Simulation summary

zinc-blende ZnTe, Fe_{Zn} defect
functional: r2SCAN+rVV10
d_min(Fe–Te), q = +1: 2.61 Å
iron displacement from the lattice site in the +1 charge state: 0.04 Å
d_min(Fe–Te), q = 0: 2.64 Å
iron displacement from the lattice site in the 0 charge state: 0.05 Å
d_min(Fe–Te), q = -1: 2.60 Å
iron displacement from the lattice site in the -1 charge state: 0.03 Å